Calculated properties

At the DFT (r2SCAN) level, O interstitial defect in a low-density amorphous InGaZnO$_{4}$ network (5.53 g cm⁻³) (site whose relaxed q = 0 state is a peroxy group, bonds in Å: first O to Zn 2.09 and In 2.12, second O to Zn 2.14 and In 2.15) (remark: a learned potential made the glass; not checked against measurements, and a related check on crystals missed; the RPA puts such levels lower in energy; one site in one model) shows a trap depth E$_{c}$ − E$_{t}$ (0/-2) of 1.26 eV.